{"compound": "Co2RhNi3Mg6", "space_group": "Immm", "method": "TM", "volume per atom [Å³/atom]": 13.6}